Computed values

We ran PBEsol ΔSCF on r2SCAN+rVV10 geometries on a C atom (bonded to 3 H and C; 0.9 Å above the adsorbate-free surface's top heavy atom) of intact adsorbed iPrOH on amorphous SiO2 after drying, with 1.4 free OH/nm² and exposed, strained Si centers (0.69 nm⁻² coverage) (remark: not checked against measurements; one small patch, and a learned potential made the glass; the surface is metastable, as it has a lower form; at best metastable, as a reacted form is lower) and found that its core-level C 1s binding-energy shift (relative to C bonded to 3 H and C in gaseous iPrOH) is 0.60 eV.